DFT results

DD-PBE0 on HSE06 geometries gives a S(C) center in 4H-carborundum in P6_3mc, No. 186 (4H polytype, charge +1, spin 1/2, on the hexagonal site of C, about Cs symmetry, nucleus: C with 4 Si at 1.88 to 1.89 Å, 3.56 Å from the atom with the most spin, mean of 2 alike) a ¹³C Fermi contact term a of 24.6 MHz, a dipolar part of the ¹³C hyperfine interaction, (A∥ − A_iso)/2 of 0.18 MHz and a Voronoi spin population of the atom of 0.004 electrons.
HSE06 gives a Pd(C) center in diamond (carbon) (charge -1, spin 3/2, about Td symmetry, nucleus: C with 3 C at 1.49 Å and 1 Pd at 1.87 Å, 1.87 Å from the atom with the most spin, mean of 4 alike) a ¹³C Fermi contact term a of 13.6 MHz, a dipolar part of the ¹³C hyperfine interaction, (A∥ − A_iso)/2 of 13.1 MHz, a Voronoi spin population of the atom of 0.329 electrons, a spin-up minus spin-down s occupation in the atom's PAW sphere of 0.013 electrons and a spin-up minus spin-down p occupation in the atom's PAW sphere of 0.210 electrons.